{"formula": "HfZrFe2", "sg": "Fm-3m", "xc": "r2SCAN meta-GGA", "largest magnetic moment from the spin density integrated over an atomic sphere [μ_B]": 1.25}